| crystal | space group | system | theory | result |
|---|---|---|---|---|
| tetragonal Ti2RuGe2 | P4/mbm, No. 127 | - | PBEsol+DMFT | highest long-lived on-site d-electron moment in the paramagnetic (PM) phase 0.127 Bohr magnetons; highest instantaneous on-site magnetic moment of the d electrons 1.620 Bohr magnetons; m*/m_band 1.191 |
| Ni3In2Te2 | C2/m | +0.5% biaxial strain in the (100) plane | PBEsol+DMFT | highest long-lived on-site d-electron moment in the paramagnetic (PM) phase 0.058 Bohr magnetons; highest instantaneous on-site magnetic moment of the d electrons 0.964 Bohr magnetons; m*/m_band 1.223 |
| orthorhombic Mg3MoN3 | Cmcm, No. 63 | under biaxial strain of -0.8% in the (001) plane | PBEsol+DMFT | highest long-lived on-site d-electron moment in the paramagnetic (PM) phase 0.061 Bohr magnetons; highest instantaneous on-site magnetic moment of the d electrons 1.683 Bohr magnetons; m*/m_band 1.091 |
| D022 VPt3 | I4/mmm, No. 139 | -3% [001] uniaxial strain, lateral dimensions fixed | PBEsol+DMFT | highest long-lived on-site d-electron moment in the paramagnetic (PM) phase 0.596 Bohr magnetons; highest instantaneous on-site magnetic moment of the d electrons 1.946 Bohr magnetons; m*/m_band 1.336 |
| tetragonal Mn5Al3 | I4/mcm, No. 140 | - | PBEsol+DMFT | highest long-lived on-site d-electron moment in the paramagnetic (PM) phase 3.136 Bohr magnetons; highest instantaneous on-site magnetic moment of the d electrons 3.375 Bohr magnetons |
| tetragonal NiAu3In | I4mm, No. 107 | under 10 GPa | PBEsol+DMFT | highest long-lived on-site d-electron moment in the paramagnetic (PM) phase 0.244 Bohr magnetons; highest instantaneous on-site magnetic moment of the d electrons 0.990 Bohr magnetons; m*/m_band 1.598 |
| tetragonal Ru2CoPt4Al | P4/mmm, No. 123 | lattice fixed to that of Ru2CoPt4Cu | PBEsol+DMFT | highest long-lived on-site d-electron moment in the paramagnetic (PM) phase 1.212 Bohr magnetons; highest instantaneous on-site magnetic moment of the d electrons 1.780 Bohr magnetons; m*/m_band 1.868 |
| monoclinic FeTi2Si2 | C2/m, No. 12 | under biaxial strain of -3% in the (001) plane | PBEsol+DMFT | highest long-lived on-site d-electron moment in the paramagnetic (PM) phase 0.178 Bohr magnetons; highest instantaneous on-site magnetic moment of the d electrons 1.651 Bohr magnetons; m*/m_band 1.233 |
| cubic Mn2CuCd | F-43m, No. 216 | lattice fixed to that of Mn2CuIn | PBEsol+DMFT | highest long-lived on-site d-electron moment in the paramagnetic (PM) phase 3.441 Bohr magnetons; highest instantaneous on-site magnetic moment of the d electrons 3.594 Bohr magnetons |
| rhombohedral molybdenum(III) oxide (Mo2O3) | R-3c, No. 167 | uniaxially strained by -2% along [11-20] | PBEsol+DMFT | highest long-lived on-site d-electron moment in the paramagnetic (PM) phase 0.000 Bohr magnetons; highest instantaneous on-site magnetic moment of the d electrons 1.625 Bohr magnetons; m*/m_band 1.135 |
| tetragonal Mn2NiIn3 | P4/mmm, No. 123 | under biaxial strain of +3% in the (110) plane | PBEsol+DMFT | highest long-lived on-site d-electron moment in the paramagnetic (PM) phase 3.332 Bohr magnetons; highest instantaneous on-site magnetic moment of the d electrons 3.512 Bohr magnetons |
| MnFeCoNi | R3m | - | PBEsol+DMFT | highest long-lived on-site d-electron moment in the paramagnetic (PM) phase 1.418 Bohr magnetons; highest instantaneous on-site magnetic moment of the d electrons 2.312 Bohr magnetons; m*/m_band 2.334 |